Calculations on MgHgCd2S4 in I-42m, No. 121 with strained cells' stresses (r²SCAN+rVV10) yield a P-wave modulus (AMSET input) of 84 GPa.